Q: What does r2SCAN meta-GGA give for BaSrCa2O4 (Cmmm)?
A: The atomic volume is 16.7 Å3/atom.

Q: What does B3LYP+SOC give for stannite Cu2CdSiTe4 (I-42m)?
A: The atomic volume is 29.9 Å3/atom.

Task: estimate the TM result for MgScNO (P4/mmm).
Answer: formation enthalpy -2.35 eV per atom

Q: What does rigid-ion Morse (force field) give for Ruddlesden-Popper Ba2ZrO4 (I4/mmm) (ε_biax = -3% in the (001) plane) (remark: without LO-TO splitting)?
A: The highest-frequency Γ mode without LO–TO splitting is 1039 cm^-1.

Task: estimate the DFT (PBEsol) result for rhombohedral Rh4Bi4Se3S (R3).
Answer: transverse wave speed c_T in a polycrystalline solid 2.431 km s⁻¹ and Debye temperature (elastic) 296.0 K

Task: estimate the DFT (PBEsol) result for tetragonal Y2CuIr (P4/mmm).
Answer: aggregate compressional wave velocity V_P 4.268 km s⁻¹, transverse wave speed c_T in a polycrystalline solid 2.161 km s⁻¹ and Debye temperature (elastic) 267.4 K

Task: estimate the DFT (PBEsol) result for Ti4GeC2Sb (P-6m2).
Answer: atomic volume 13.8 Å3/atom

Task: estimate the DFT (PBEsol) result for cubic Sc4C3 (I-43d) (remark: without LO-TO splitting).
Answer: highest-frequency Γ mode without LO–TO splitting 591 cm^-1

Task: estimate the DFT (PBEsol) result for tetragonal TaAgZnIn (P4mm).
Answer: bulk modulus 131 GPa

Q: What does HSE06 hybrid DFT give for orthorhombic Ti4PtAg (Cmmm) (remark: doubtful: it relaxed to a cell whose proportions differ from the given one's by over 8%)?
A: The bulk modulus is 152 GPa.

Task: estimate the MACE-MPA-0 (machine-learned potential) result for orthorhombic YPd (Cmcm) (uniaxial strain ε = +2.4% along [010]).
Answer: atomic volume 23.0 Å3/atom

Task: estimate the PBEsol+DMFT result for tetragonal CaPtMnSi2 (I-4m2).
Answer: largest local d moment surviving at long times in the paramagnet 2.555 Bohr magnetons and largest equal-time local magnetic moment of any d shell 2.978 Bohr magnetons

Q: What does HSE06 hybrid DFT give for monoclinic Li2ZnSiS2Te2 (C2) (remark: without LO-TO splitting)?
A: The highest-frequency Γ mode without LO–TO splitting is 513 cm^-1.

Q: What does LAK give for orthorhombic AlBN2 (Pmc21) (at a pressure of 4 GPa)?
A: The calculated min. direct gap is 5.713 eV.

Task: estimate the HSE06 hybrid DFT result for ZnBr3 (C2).
Answer: calculated min. direct gap 3.736 eV and direction-averaged hole mass m_h (harmonic mean) 2.603 m_e

Q: What does r2SCAN+D3(BJ) give for trigonal WMo2S5Te (P3m1) (ε_biax = +1% in the (0001) plane) (remark: without LO-TO splitting)?
A: The highest-frequency Γ mode without LO–TO splitting is 458 cm^-1.